DFT results

Q: What does PBEsol on r2SCAN geometries give for Sb_Cu at the unstable stacking fault along the 1/2[1-10] slip path on (110) in copper (Cu) in Fm-3m (remark: not checked against measurements)?
A: The segregation energy at the site closest to the fault plane (negative = bound) is -0.264 eV.

Task: estimate the RPBE on r2SCAN geometries result for As_Ir at the unstable stacking fault along the 1/6[11-2] slip path on (111) in iridium (Ir) in Fm-3m (remark: not checked against measurements).
Answer: segregation energy at the site closest to the fault plane (negative = bound) -0.403 eV

Q: What does HSE06 on r2SCAN geometries give for H occupying an interstitial site at the IDB* polarity inversion boundary parallel to (10-10) in zinc oxide (ZnO) in P63mc (net charge +1 e) (remark: not checked against measurements)?
A: The segregation energy at the lowest-energy site in the fault (negative = bound) is -0.364 eV.

Q: What does PBEsol on r2SCAN geometries give for substitutional Ge on the Al sublattice at an anti-phase boundary on (110) in aluminum arsenide (AlAs) in F-43m (after a lateral shift from the ideal structure, charge state +1) (remark: not checked against measurements; the reference site may not be converged)?
A: The segregation energy at the site closest to the fault plane (negative = bound) is -0.799 eV.

Task: estimate the HSE06 on r2SCAN geometries (VASP) result for gallium on an indium site at a coherent twin boundary (CTB) on (111) in indium phosphide (InP) in F-43m (rotation twin, q = 0) (remark: not checked against measurements).
Answer: segregation energy at the site closest to the fault plane (negative = bound) 0.016 eV and E_seg at the most stable site near the fault, negative for binding 0.001 eV

Q: What does PBEsol on r2SCAN geometries give for Al-site Cr at the (111) ISF in aluminum (Al) in Fm-3m (remark: not checked against measurements; the reference site may not be converged; this method finds another magnetic state)?
A: The segregation energy at the site closest to the fault plane (negative = bound) is 0.059 eV and the E_seg at the most stable site near the fault, negative for binding is -0.034 eV.

Q: What does BEEF-vdW on rescaled rev-vdW-DF2 geometries give for substitutional Al at the Si site 2.1 Å below the Sc-terminated ScSi(010) surface (axes c < a < b) (remark: the same calculation in rev-vdW-DF2 missed its lab check on pure metals; run without spin, though it may be magnetic; reference state: run without spin, though it may be magnetic)?
A: The segregation energy E_seg with respect to the same type of site at a depth of 5.4 Å (negative if this site is favoured) is -0.11 eV.

Q: What does r2SCAN (VASP) give for Te substituting for Si at an extrinsic stacking fault (ESF) on (111) in silicon (Si) in Fd-3m (net charge 0 e) (remark: not checked against measurements)?
A: The segregation energy at the site closest to the fault plane (negative = bound) is -0.046 eV, the E_seg at the most stable site near the fault, negative for binding is -0.092 eV and the change in fault energy per 1% of sites, estimated for a dilute random solid solution is 0.9 mJ/m².

Q: What does DFT (r2SCAN) give for Cu occupying an interstitial site at the IDB* polarity inversion boundary parallel to (10-10) in indium nitride (InN) in P63mc (net charge +1 e) (remark: not checked against measurements)?
A: The segregation energy at the lowest-energy site in the fault (negative = bound) is -0.725 eV.

Q: What does RPBE on rescaled rev-vdW-DF2 geometries give for O in place of one Al atom in the top plane of the Al-terminated NiAl(100) surface (O relaxes off the site) (remark: the same calculation in rev-vdW-DF2 missed its lab check on pure metals; metastable, as the impurity lies over 1 eV lower away from the site)?
A: The segregation energy E_seg with respect to the same type of site at a depth of 5.7 Å (negative if this site is favoured) is -2.61 eV.

Q: What does r2SCAN (VASP) give for C interstitial at the (111) intrinsic stacking fault in ruthenium (Ru) in Fm-3m (remark: not checked against measurements)?
A: The segregation energy at the lowest-energy site in the fault (negative = bound) is 1.021 eV and the E_seg at the most stable site near the fault, negative for binding is 0.105 eV.

Task: estimate the BEEF-vdW on rescaled rev-vdW-DF2 geometries result for Pt substituting for one Si atom at a depth of 3.0 Å in Co/Si-terminated CoSi(100) (remark: the same calculation in rev-vdW-DF2 missed its lab check on pure metals).
Answer: segregation energy E_seg with respect to the same type of site at a depth of 4.4 Å (negative if this site is favoured) -0.08 eV

Task: estimate the RPBE on r2SCAN geometries result for Sb replacing Si at a stacking fault with (0001) fault plane in tantalum disilicide (TaSi2) in P6222 (displacement vector 1/6[2-1-10]) (remark: not checked against measurements).
Answer: segregation energy at the site closest to the fault plane (negative = bound) -0.208 eV and E_seg at the most stable site near the fault, negative for binding -0.498 eV

Task: estimate the rev-vdW-DF2 result for Sb in place of one Si atom in the top plane of the Si-terminated IrSi(011) surface (axes b < a < c) (remark: this method missed its lab check on pure metals; reference state: a whole plane shifted sideways, so it may depend on the slab's size).
Answer: segregation energy E_seg with respect to the same type of site at a depth of 4.5 Å (negative if this site is favoured) -1.57 eV

Task: estimate the PBEsol on rescaled r2SCAN geometries (VASP) result for antimony on a phosphorus site at a coherent twin boundary (CTB) on (111) in gallium phosphide (GaP) in F-43m (rotation twin, q = 0) (remark: not checked against measurements).
Answer: segregation energy at the site closest to the fault plane (negative = bound) -0.026 eV

Task: estimate the DFT (r2SCAN) result for tin on a nitrogen site at a coherent twin boundary (CTB) on (111) in boron nitride (BN) in F-43m (rotation twin, q = -1) (remark: not checked against measurements).
Answer: dopant segregation energy at the site closest to the fault plane, taken from the side of the polar fault with the lower dopant energy, negative values meaning segregation is favored -0.304 eV

Task: estimate the PBEsol on r2SCAN geometries result for scandium on a cadmium site at a coherent twin boundary (CTB) on (111) in cadmium telluride (CdTe) in F-43m (rotation twin, q = +1) (remark: not checked against measurements).
Answer: dopant segregation energy at the site closest to the fault plane, taken from the side of the polar fault with the lower dopant energy, negative values meaning segregation is favored -0.017 eV

Q: What does r2SCAN (VASP) give for Ag-site La at the (111) ISF in silver (Ag) in Fm-3m (remark: not checked against measurements)?
A: The segregation energy at the site closest to the fault plane (negative = bound) is -0.038 eV.

Q: What does HSE06 on r2SCAN geometries give for Hf on C's site at the coherent twin boundary on (111) in C in Fd-3m (charge 0) (remark: not checked against measurements)?
A: The segregation energy at the site closest to the fault plane (negative = bound) is -0.301 eV and the E_seg at the most stable site near the fault, negative for binding is -0.685 eV.

Task: estimate the HSE06 on r2SCAN geometries result for Ga-site Mg at the (111) ISF in gallium nitride (GaN) in F-43m (net charge -1 e) (remark: not checked against measurements).
Answer: dopant segregation energy at the site closest to the fault plane, taken from the side of the polar fault with the lower dopant energy, negative values meaning segregation is favored 0.049 eV and minimum segregation energy over sites near the planar fault, for the side of the polar fault on which the defect has the lower energy, negative if bound to the fault -0.014 eV

Q: What does r2SCAN (VASP) give for N-site Se at the (111) ISF in aluminum nitride (AlN) in F-43m (net charge +1 e) (remark: not checked against measurements; uncertain by about 0.02 eV from the potential step across the fault)?
A: The dopant segregation energy at the site closest to the fault plane, taken from the side of the polar fault with the lower dopant energy, negative values meaning segregation is favored is 0.548 eV and the minimum segregation energy over sites near the planar fault, for the side of the polar fault on which the defect has the lower energy, negative if bound to the fault is -0.123 eV.

Q: What does BEEF-vdW on rescaled rev-vdW-DF2 geometries give for Mo in place of one Si atom 1.4 Å below the Si-terminated MnP-type RhSi(011) surface (axes b < a < c) (remark: the same calculation in rev-vdW-DF2 missed its lab check on pure metals; a whole plane shifted sideways, so it may depend on the slab's size; reference state: a whole plane shifted sideways, so it may depend on the slab's size)?
A: The segregation energy E_seg with respect to the same type of site at a depth of 4.2 Å (negative if this site is favoured) is -0.23 eV.

Q: What does PBEsol on r2SCAN geometries give for rhodium on a tungsten site at a coherent twin boundary (CTB) on (112) in tungsten (W) in Im-3m (remark: not checked against measurements)?
A: The segregation energy at the site closest to the fault plane (negative = bound) is -0.550 eV and the E_seg at the most stable site near the fault, negative for binding is -0.721 eV.

Q: What does r2SCAN (VASP) give for boron substituting for carbon at a double Shockley-type stacking fault on (0001), (6,2) in Zhdanov notation, in silicon carbide (SiC) in P63mc (4H polytype, Zhdanov symbol read towards the Si-terminated face, charge state q = -1) (remark: not checked against measurements; uncertain by about 0.01 eV from the potential step across the fault)?
A: The energy change on moving the guest from a bulk cubic site on its lower-energy side of the polar fault to the site nearest the fault plane (negative if bound) is 0.169 eV and the energy change on moving the guest from a bulk cubic site on its lower-energy side of the polar fault to the lowest-energy site near the fault (negative if bound) is 0.105 eV.

Task: estimate the BEEF-vdW on rescaled rev-vdW-DF2 geometries result for O in place of one Ta atom 0.6 Å below the N-terminated ε-TaN(10-11) surface (O relaxes off the site) (remark: the same calculation in rev-vdW-DF2 missed its lab check on pure metals; metastable, as the impurity lies over 1 eV lower away from the site; reference state: metastable, as a structure with a displaced host atom lies over 1 eV lower).
Answer: segregation energy E_seg with respect to the same type of site at a depth of 3.7 Å (negative if this site is favoured) -2.48 eV

Q: What does r2SCAN (VASP) give for Sb on In's site at the intrinsic stacking fault on (111) in InAs in F-43m (charge 0) (remark: not checked against measurements)?
A: The segregation energy at the site closest to the fault plane (negative = bound) is -0.075 eV and the change in the fault energy per 1% of sites (of the In sites, estimated for a dilute random solution) is -1.2 mJ/m².

Task: estimate the BEEF-vdW on rescaled rev-vdW-DF2 geometries result for F substituting for one Ti atom 2.8 Å beneath the Si/Ti-terminated (131) surface of C54 TiSi2 (lattice parameters a < b < c, F moves off the lattice site on relaxation) (remark: the same calculation in rev-vdW-DF2 missed its lab check on pure metals; a host atom moved far off its site; reference state: a host atom moved far off its site).
Answer: segregation energy E_seg with respect to the same type of site at a depth of 4.6 Å (negative if this site is favoured) -0.36 eV

Task: estimate the DFT (r2SCAN) result for substitutional Sb solute on the Ti site at the (0001) deformation fault (I2) in titanium (Ti) in P63/mmc (remark: not checked against measurements; the reference site may not be converged).
Answer: segregation energy at the site closest to the fault plane (negative = bound) -0.468 eV

Task: estimate the rev-vdW-DF2 result for N in place of one Ti atom 0.2 Å below the TiN(100) surface (N relaxes off the site) (remark: this method missed its lab check on pure metals; metastable, as the impurity lies over 1 eV lower away from the site; reference state: run without spin, though it may be magnetic).
Answer: segregation energy E_seg with respect to the same type of site at a depth of 4.2 Å (negative if this site is favoured) -0.83 eV

Task: estimate the PBEsol on rescaled r2SCAN geometries (VASP) result for aluminum on a germanium site at a coherent twin boundary (CTB) on (111) in germanium (Ge) in Fd-3m (defect charge 0, associated charge carrier included, high-doping limit) (remark: not checked against measurements).
Answer: segregation energy at the site closest to the fault plane (negative = bound) -0.004 eV

Q: What does RPBE on r2SCAN geometries give for substitutional Ni on the Rh sublattice at an anti-phase boundary on (110) in rhodium aluminide (RhAl) in Pm-3m (displacement vector 1/2[1-11], after lateral displacement from the ideal structure) (remark: not checked against measurements)?
A: The segregation energy at the site closest to the fault plane (negative = bound) is -0.399 eV.

Q: What does DFT (r2SCAN) give for beryllium on a niobium site at a coherent twin boundary (CTB) on (112) in niobium (Nb) in Im-3m (translated along the interface relative to the ideal geometry) (remark: not checked against measurements; the reference site may not be converged)?
A: The segregation energy at the site closest to the fault plane (negative = bound) is -0.137 eV.